DFT results

- Fr2P3 (Fmmm): r²SCAN+rVV10 electron mass (along c) 0.33 m_e, electron mass (along b) 0.52 m_e, electron mass (along a) 1.5 m_e
- K₃S₆Sc₂U (C2/m, monoclinic): DFT-r2SCAN electron mass (along b) 0.58 m_e, electron mass (at 6° from a) 0.65 m_e, electron mass (at 6° from the normal to the ab plane) 1.1 m_e
- Br₈CsTl₃ (P-3m1, trigonal): r²SCAN+rVV10 electron mass (in the ab plane) 0.29 m_e, electron mass (along c) 2.6 m_e
- Cl₆CsMnRh (P312, trigonal): r²SCAN+U+rVV10 electron mass (in the ab plane) 9.0 m_e, electron mass (along c) 13 m_e
- CsTl2ZnCl5 (I4/mcm): r²SCAN+rVV10 electron mass (in the ab plane) 0.56 m_e, electron mass (along c) 1.1 m_e
- Cs₂F₈Hg₃ (C2/m, monoclinic): DFT-r2SCAN electron mass (along b) 0.61 m_e, electron mass (at 4° from c) 0.63 m_e, electron mass (at 4° from the normal to the bc plane) 0.95 m_e
- IO₆Sr₃ (R-3, rhombohedral): DFT-r2SCAN electron mass (in the ab plane) 1.4 m_e, electron mass (along c) 1.2 m_e
- Tb2O3 (C2/m): DFT-r2SCAN electron mass (at 16° from [10−1]) 0.78 m_e, electron mass (along b) 1.5 m_e, electron mass (at 11° from [101]) 1.5 m_e
- In₂O₆TiZn (R3, rhombohedral): DFT-r2SCAN electron mass (in the ab plane) 0.34 m_e, electron mass (along c) 0.67 m_e
- ordered OsAs₁.₅P₀.₅ (Pm, monoclinic): DFT-r2SCAN electron mass (at 9° from the normal to the bc plane) 0.58 m_e, electron mass (along b) 0.73 m_e, electron mass (at 9° from c) 1.7 m_e
- BrCoF (C2/m, monoclinic): r²SCAN+U+rVV10 electron mass (along b) 8.3 m_e
- LaCe2O4Br (P2/m): r²SCAN+U electron mass (along b) 0.40 m_e, electron mass (at 2° from a) 0.41 m_e, electron mass (at 2° from the normal to the ab plane) 1.9 m_e
- F₂NNaO₄S₂ (P2₁/c, monoclinic): DFT-r2SCAN electron mass (at 2° from the normal to the bc plane) 0.66 m_e, electron mass (across that direction) 0.64 m_e
- dialuminum trisulfide (Cc, monoclinic): DFT-r2SCAN electron mass (along [101]) 0.30 m_e, electron mass (along b) 0.54 m_e, electron mass (along [10−1]) 0.63 m_e
- AsPSnSr₂ (P2₁/m, monoclinic): r²SCAN+rVV10 electron mass (along b) 0.14 m_e, electron mass (along c) 0.49 m_e, electron mass (normal to the bc plane) 1.4 m_e
- Nd3MnGaS7 (P63): DFT-r2SCAN electron mass (in the ab plane) 5.4 m_e, electron mass (along c) 1.3 m_e
- orthorhombic lanthanum rhodium oxide: DFT-r2SCAN electron mass (along c) 1.5 m_e, electron mass (along a) 1.6 m_e, electron mass (along b) 9.3 m_e
- BaCl₄Pb (P4/mmm, tetragonal): r²SCAN+rVV10 electron mass (in the ab plane) 0.36 m_e, electron mass (along c) 0.99 m_e
- Na2SiSe4 (C2/m): r²SCAN+rVV10 electron mass (at 6° from the normal to the bc plane) 0.29 m_e, electron mass (along b) 1.1 m_e, electron mass (at 6° from c) 1.7 m_e
- O₁₀Sn₄Ti (P-1, triclinic): DFT-r2SCAN electron mass (at 25° from [01−1]) 1.3 m_e, electron mass (at 31° from [110]) 2.6 m_e, electron mass (at 26° from [1−10]) 3.1 m_e
- SrSc2(SeO3)4 (P-1): DFT-r2SCAN electron mass (at 23° from a) 1.8 m_e, electron mass (at 4° from [1−11]) 2.9 m_e, electron mass (at 5° from [011]) 33 m_e
- NiO₄VZn (Imma, orthorhombic): r²SCAN+U electron mass (along c) 2.3 m_e, electron mass (along b) 7.2 m_e, electron mass (along a) 9.0 m_e
- Mg14NiVO16 (Pmmm): r²SCAN+U electron mass (along c) 8.0 m_e
- KBaHI2 (P4/nmm): r²SCAN+rVV10 electron mass (in the ab plane) 0.43 m_e